At the r2SCAN level, tetragonal SrPa₂PuO₈ (I-4m2, no. 119) shows an electron mass (in the ab plane) of 6.1 m_e and an electron mass (along c) of 5.1 m_e.
At the r²SCAN+rVV10 level, AlIrCl6 (C2) shows an electron mass (at 3° from [101]) of 1.8 m_e, an electron mass (along b) of 4.9 m_e and an electron mass (at 4° from [10−1]) of 27 m_e.
At the r²SCAN+rVV10 level, monoclinic Cd₄SiSe₆ (Cc, no. 9) shows an electron mass (along b) of 0.17 m_e and an electron mass (across that direction) of 0.16 m_e.
At the r2SCAN level, hexagonal Ca₃Si₄ (P6₃/m, no. 176) shows an electron mass (in the ab plane) of 1.9 m_e and an electron mass (along c) of 4.2 m_e.
According to r2SCAN, tetragonal Ba₂ZnS₂F₂ (P-4m2, no. 115) has an electron mass (in the ab plane) of 0.31 m_e and an electron mass (along c) of 0.87 m_e.
According to r2SCAN, Sr(BF4)Br (Pmn21) has an electron mass (along c) of 0.49 m_e, an electron mass (along a) of 0.56 m_e and an electron mass (along b) of 0.57 m_e.
At the r2SCAN level, BaSrGdSbO6 (P-1) shows an electron mass (at 15° from [110]) of 0.45 m_e, an electron mass (at 15° from [1−10]) of 0.48 m_e and an electron mass (at 3° from the normal to the ab plane) of 0.56 m_e.
At the r2SCAN level, monoclinic KYTi₂O₆ (C2/c, no. 15) shows an electron mass (at 3° from c) of 3.0 m_e, an electron mass (along b) of 8.2 m_e and an electron mass (at 3° from the normal to the bc plane) of 17 m_e.
At the r2SCAN level, monoclinic Rb₂Na₂OsO₆ (C2/m, no. 12) shows an electron mass (along a) of 1.4 m_e, an electron mass (along b) of 1.6 m_e and an electron mass (normal to the ab plane) of 2.8 m_e.
According to r2SCAN, tetragonal LiAgGa₂Se₄ (I-4, no. 82) has an electron mass (in the ab plane) of 0.19 m_e and an electron mass (along c) of 0.20 m_e.
At the r²SCAN+rVV10 level, NaGaPaCl6 (P-31c) shows an electron mass (in the ab plane) of 31 m_e and an electron mass (along c) of 34 m_e.
According to r2SCAN, tetragonal Cs₂TlBiO₄ (I-4, no. 82) has an electron mass (in the ab plane) of 0.77 m_e and an electron mass (along c) of 4.4 m_e.
At the r²SCAN+rVV10 level, monoclinic ScPaTe₄ (P2/m, no. 10) shows an electron mass (along b) of 3.7 m_e, an electron mass (at 7° from the normal to the ab plane) of 12 m_e and an electron mass (at 7° from a) of 46 m_e.
At the r2SCAN level, trigonal SrCd₂F₆ (P-31m, no. 162) shows an electron mass (in the ab plane) of 0.54 m_e and an electron mass (along c) of 0.62 m_e.
At the r2SCAN level, tetragonal CuBeP (P4/nmm, no. 129) shows an electron mass (in the ab plane) of 0.31 m_e and an electron mass (along c) of 2.2 m_e.
At the r²SCAN+rVV10 level, Cs2Mg3SiAs4 (C222) shows an electron mass (along a) of 0.34 m_e, an electron mass (along c) of 0.38 m_e and an electron mass (along b) of 3.4 m_e.
According to r²SCAN+U, monoclinic BaCoPaO₅ (C2/c, no. 15) has an electron mass (along b) of 22 m_e and an electron mass (at 3° from a) of 40 m_e.
At the r2SCAN level, rhombohedral Cs₂BaV₂O₇ (R-3m, no. 166) shows an electron mass (in the ab plane) of 4.0 m_e and an electron mass (along c) of 2.7 m_e.
At the r²SCAN+rVV10 level, triclinic C₁₂H₈IN₃ (P-1, no. 2) shows an electron mass (at 21° from a) of 5.4 m_e, an electron mass (at 6° from [111]) of 7.2 m_e and an electron mass (at 19° from b) of 12 m_e.
According to r²SCAN+rVV10, monoclinic LiIn₅Cl₆ (C2/m, no. 12) has an electron mass (at 18° from c) of 0.21 m_e, an electron mass (along b) of 0.63 m_e and an electron mass (at 18° from the normal to the bc plane) of 0.97 m_e.
At the r²SCAN+rVV10 level, C13H13N3O3 (P-1) shows an electron mass (at 21° from [11−1]) of 3.2 m_e and an electron mass (at 12° from [1−11]) of 38 m_e.
According to r²SCAN+U, monoclinic Zn₂Mn(PO₄)₂ (P2₁/c, no. 14) has an electron mass (at 11° from a) of 0.46 m_e, an electron mass (along b) of 0.47 m_e and an electron mass (at 11° from the normal to the ab plane) of 0.50 m_e.
According to r²SCAN+rVV10, trigonal CaEu₂I₆ (P-31m, no. 162) has an electron mass (in the ab plane) of 0.55 m_e and an electron mass (along c) of 1.2 m_e.
According to r2SCAN, monoclinic AuGaS₂ (Cc, no. 9) has an electron mass (at 15° from [101]) of 0.30 m_e, an electron mass (at 8° from [10−1]) of 0.47 m_e and an electron mass (along b) of 0.56 m_e.